Calculated properties

monoclinic C6H12O [Pc], O-site As (As_O); the study of a defect (r2SCAN+rVV10, along one configuration coordinate); width of the defect's emission band at half its height, at 300 K: 0.68 eV; defect's Huang-Rhys factor: 3.7
rhombohedral AlLaO3, Ca interstitial (Ca_i); r2SCAN, against HSE06's band edges; defect's deepest level, from the nearer band edge: 1.19 eV
trigonal GeMgO6Te [P321]; r2SCAN meta-GGA; volume: 10.5 Å³/atom
rhombohedral Al2S3 [R-3m]; r2SCAN+rVV10; shear modulus: 27 GPa; Young's modulus: 69 GPa
tetragonal FeLiO2(101) surface [P4_12_12]; r2SCAN+U (remark: may be polar); surface energy: 1.28 J/m2
triclinic Au4HgPd7(1-21) surface [P-1]; RPBE; work function: 5.01 eV
orthorhombic MgNb8O14 [Pbam]; r2SCAN meta-GGA; shear modulus: 90 GPa; Young's modulus: 231 GPa
Nd2Co2Ga [Immm], (013) surface; r2SCAN meta-GGA; surface energy: 1.10 J/m2
orthorhombic BNZr4(101) surface [Imma]; BEEF-vdW, on RPBE's structures; adsorption energy of H by BEEF-vdW: -1.29 eV; adsorption energy of OH by BEEF-vdW: -2.92 eV; adsorption energy of H less that of OH by BEEF-vdW: 1.63 eV
fcc La(111) surface [Fm-3m]; RPBE; adsorption energy of H by RPBE: -0.68 eV; adsorption energy of OH by RPBE: -1.88 eV; adsorption energy of H less that of OH by RPBE: 1.20 eV
orthorhombic Dy2PdTb [Pnma]; r2SCAN meta-GGA (remark: 4f moments left out); largest atomic moment: 0.06 μB; magnetisation: 0.06 T; size of the spin polarisation at Fermi level: 4 %
monoclinic Cu2Se2SiTe2Zn [C2], Se-site As (As_Se); the study of a defect (r2SCAN, against HSE06's band edges); defect's formation energy in mid-gap, under the growth that favours it: 0.42 eV
monoclinic Mg15MoO48Si16 [Cm]; r2SCAN meta-GGA (remark: the magnetic order is undecided); largest atomic moment: 1.09 μB; magnetisation: 0.04 T; lead of parallel spins over the best other order: 0.0 meV per magnetic atom
monoclinic Ni15O48PdSr16 [Cm]; r2SCAN+U; density: 5.40 g/cm³; energy above competing phases: 2 meV/atom
trigonal MgSSeZn [P3m1], Zn-site W (W_Zn); the study of a defect in HSE06 (with r2SCAN's lattice and size correction); defect's donor level by HSE06, below the conduction-band bottom: 0.68 eV; defect's acceptor level by HSE06, above the valence-band top: 2.57 eV; defect's deepest level by HSE06, from the nearer band edge: 1.36 eV
monoclinic Se3Ta [P2_1/m]; rev-vdW-DF2; volume: 21.8 Å³/atom
tetragonal As32Be15CaSi16 [I-4]; r2SCANh; energy of formation: -0.30 eV/atom
rhombohedral Mg4S15SeZn12(10-11) surface [R3m]; r2SCAN meta-GGA; surface energy: 0.55 J/m2
monoclinic AgHgS [P2_1/c], neutral Ag vacancy defect (Vac_Ag), Ag-rich limit; r2SCAN meta-GGA; defect formation energy: 0.79 eV
trigonal Hf2N3Sc [P-3m1]; r2SCAN meta-GGA; bulk modulus: 256 GPa
YCrB4 [Pbam]; r2SCAN+rVV10; bulk modulus: 206 GPa
spinel GeMg2O4; r2SCAN meta-GGA; depth of the self-trapped hole's level: 1.87 eV; hole self-trapping energy: 0.64 eV; depth of the level of a hole self-trapped on O: 1.87 eV
τ-Al2B6Co21(111) surface; the study of adsorption in BEEF-vdW (on RPBE's structures); spread of the adsorption energy of O over BEEF-vdW's ensemble: 0.17 eV
monoclinic Te3Ti [P2_1/m]; rev-vdW-DF2; elongation of the equilibrium shape: 2.19; flatness of the equilibrium shape: 1.23; share of the equilibrium shape on its main form of face: 35 %; mean surface energy of the equilibrium shape: 0.32 J/m²; formation energy of a 5 nm particle: -0.430 eV per atom; sphericity of the equilibrium shape: 0.83